Calculated properties

According to HSE, near-interface Al_Ga plus H in an a-SiO2/a-InGaZnO4 stack (2.6 Å from interface 1 on the amorphous InGaZnO4 side) (remark: one site in one model; shallow levels aren't counted) has a thermodynamically stable charge state for all Fermi levels in the gap of amorphous InGaZnO4 of 1 e.
According to optB88-vdW//r2SCAN+rVV10, the reaction aniline → NHPh* + H* (by N-H scission) on Cu2O(100) with 5.6 bridging OH/nm² (model of native copper oxide) (1.43 nm² of surface per supercell) (remark: r2SCAN+rVV10 missed its lab check on barriers) has an Ea from the adsorbed state of 0.73 eV and a transition-state level, with the zero of energy at the separated reactants of -0.17 eV.